Simulation summary

DFT (r2SCAN) run on Mg5NbIr6 [Immm], iridium-193 Mössbauer spectra finished: average isomer shift relative to Ir metal = 0.09 mm/s
DFT (r2SCAN) run on Y4Ag3Sn [I4/mmm] finished: volume per atom = 24.6 Å³/atom
DFT (r2SCAN) run on BaYZn2Ge2 [P-3m1] finished: number of electrons in occupied 5p states per Ba atom = 6.0, occupied Ba 5p band center relative to the Fermi level = -13.96 eV, number of electrons in occupied 4d states per Y atom = 2.2, occupied Y 4d band center relative to the Fermi level = -2.55 eV, number of electrons in occupied 3d states per Zn atom = 9.9, occupied Zn 3d band center relative to the Fermi level = -7.74 eV
r2SCAN+U run on Ti2NbO6 [P-31m] finished: shear modulus μ = 132 GPa, elastic modulus = 334 GPa, transverse contraction ratio = 0.27, theoretical density = 4.90 g cm⁻³, modulus of hydrostatic compression = 240 GPa, A^U = 0.31
DFT (r2SCAN) run on V2WMn [F-43m] finished: number of electrons in occupied 3d states per V atom = 4.0, occupied V 3d band center relative to the Fermi level = -1.58 eV, number of electrons in occupied 5d states per W atom = 5.1, occupied W 5d band center relative to the Fermi level = -2.51 eV, number of electrons in occupied 3d states per Mn atom = 5.9, occupied Mn 3d band center relative to the Fermi level = -2.09 eV
DFT (r2SCAN) run on La4ZnIn3 [P4/mmm] finished: shear modulus μ = 24.2 GPa, elastic modulus = 62.5 GPa, transverse contraction ratio = 0.29, theoretical density = 6.72 g cm⁻³, modulus of hydrostatic compression = 49.9 GPa, A^U = 1.7
r2SCAN+rVV10 run on IrCl6F2 [P2_1/c] finished: hole effective mass at 22° from [101] = 1.9 mₑ, hole effective mass along the b axis = 9.5 mₑ, hole effective mass at 2° from [10−1] = 28 mₑ
r2SCAN+rVV10 run on Tl2ZnGeCl6 [R-3] finished: V_zz(Tl) = 3.45 ×10²¹ V/m², thallium electric field gradient (EFG) asymmetry parameter = 0.00, V_zz(Zn) = 0.19 ×10²¹ V/m², zinc electric field gradient (EFG) asymmetry parameter = 0.00, size of the Zn NMR quadrupolar coupling C_Q = 0.561 MHz, highest NQR transition frequency for Zn = 0.168 MHz
r2SCAN+U run on Li4Ti3V5O16 [P1] finished: net spin moment = 0.32 μB per atom
r2SCAN+rVV10 run on TlMn3S6 [P-3m1] finished: intraband plasma frequency = 2.43 eV, RMS Fermi velocity = 3.88 ×10⁵ m/s, ρλ = 35.3 ×10⁻¹⁶ Ω m², lowest Drude plasma frequency = 1.28 eV, max. plasma freq. = 2.83 eV, ρ × λ (best axis) = 27.0 ×10⁻¹⁶ Ω m²
DFT (r2SCAN) run on LaMoB3 [P2_1/m] finished: average Bader volume per La atom = 19.2 Å³, average Bader volume per Mo atom = 14.0 Å³, average Bader volume per B atom = 9.3 Å³
hybrid DFT (HSE06) run on NaTlInCl3 [P2_1/m] finished: theoretical min. direct gap = 1.28 eV, bandgap calculated with spin–orbit coupling (SOC) = 1.16 eV, theoretical lowest direct bandgap including spin-orbit interaction = 1.16 eV
DFT (r2SCAN) run on ZrRuRhSn [F-43m] finished: m(Ru) = 0.56 μB, m(Rh) = 0.47 μB
DFT (r2SCAN) run on Sc4CuC2Sb [P-6m2] finished: average Bader volume per Sc atom = 10.7 Å³, average Bader volume per Cu atom = 24.8 Å³, average Bader volume per C atom = 18.1 Å³, average Bader volume per Sb atom = 32.0 Å³
r2SCAN+rVV10 run on Rb4SnO3 [Cc] finished: volume per atom = 24.9 Å³/atom
DFT (r2SCAN) run on HfTiW [Imma] finished: ε_1 at 633 nm = 7.6, imaginary part of the dielectric function at 633 nm = 23